Calculated properties

A neutral tellurium vacancy defect (Vac(Te)) (next to 3 Nb) in NbWSe₂Te₂ (P3m1) (supercell of 24 atoms) was studied in PBEsol (remark: doubtful), where its density of states within about 0.4 eV of the Fermi level equals 0.267 states/eV per atom.
Within PBE, a neutral Cu interstitial in hcp Cu (P63/mmc) (36-atom cell) is found to have a density of states within about 0.4 eV of the Fermi level of 0.331 states/eV per atom.
LaAgSb₂ (P4/nmm) was studied in PBEsol (remark: doubtful), where its density of states within about 0.4 eV of the Fermi level equals 0.283 states/eV per atom.
Ti2TaVSi8 (C222) was studied in PBEsol, where its density of states within about 0.4 eV of the Fermi level equals 0.313 states/eV per atom and its energy of mixing from TiVSi4 and TiTaSi4 in the F222 structure equals 1.497 meV/atom.
NbSTe (P6̄m2) was studied in vdW-DF2 (remark: doubtful), where its density of states within about 0.4 eV of the Fermi level equals 0.852 states/eV per atom.
Within PBE, Br substituting for S (site 2 of 2) in In2S2Se (Cc) (25% Br) (remark: doubtful) is found to have a density of states within about 0.4 eV of the Fermi level of 0.316 states/eV per atom.
Hf₂CN (P4/mmm) was studied in SCAN, where its density of states within about 0.4 eV of the Fermi level equals 0.208 states/eV per atom and its energy of mixing from HfN and HfC in the Fm-3m structure equals -72.58 meV/atom.
Carbon at the arsenic position (C(As)) (site 1 of 2) in Nb₃AsP₂ (Cm) (doped with 16.7% carbon) was studied in PBE, where its density of states within about 0.4 eV of the Fermi level equals 0.297 states/eV per atom.
Within PBE, In₃GaSe₃S₃ (P1) (remark: doubtful) is found to have a density of states within about 0.4 eV of the Fermi level of 0.031 states/eV per atom.
Within LAK, a neutral hafnium vacancy defect (Vac(Hf)) in MgHf (R3̄m) (supercell of 32 atoms) is found to have a density of states within about 0.4 eV of the Fermi level of 0.718 states/eV per atom.
Within PBE, a neutral molybdenum vacancy defect (Vac(Mo)) (site 1 of 2) in molybdenum mononitride (P6₃/mmc) (supercell of 32 atoms) is found to have a density of states within about 0.4 eV of the Fermi level of 0.388 states/eV per atom.
Within PBE, a neutral silicon vacancy defect (Vac(Si)) (site 1 of 3) in Nb₃WSi₈ (Immm) (supercell of 36 atoms) is found to have a density of states within about 0.4 eV of the Fermi level of 0.371 states/eV per atom.
Germanium at the silicon position (Ge(Si)) in NbSiAs (P4/nmm) (sublattice concentration 1/8) was studied in PBEsol, where its density of states within about 0.4 eV of the Fermi level equals 0.241 states/eV per atom.
Within LDA, a neutral bromine-on-phosphorus antisite defect (Br(P)) in RbTiPBr₂ (P6̄m2) (supercell of 35 atoms) is found to have a density of states within about 0.4 eV of the Fermi level of 0.273 states/eV per atom.
B20 nickel monosilicide (P2₁3) was studied in PBEsol, where its density of states within about 0.4 eV of the Fermi level equals 0.350 states/eV per atom.
Within PBEsol, BaAu₂ (P6/mmm) is found to have a density of states within about 0.4 eV of the Fermi level of 0.345 states/eV per atom.